First-principles data

DFT (PBEsol) gives LiNaCO3 [C2/m] a max. Γ phonon freq. (computed cell) of 1457 cm-1. r2SCAN meta-GGA predicts that a selenium substitutional on bismuth (Se_Bi) in BiCdCaF [P4/nmm] (substitution level 1/8) has an electronic density of states near the Fermi level (within about 0.4 eV) of 0.113 states/eV per atom. PBE0@PBE gives KNaNb2O6 [P4/mmm] a calculated band gap Eg of 4.14 eV. DFT (PBE) predicts that LaYZr2O7 [Imma] has a CBM effective mass of 0.79 m₀.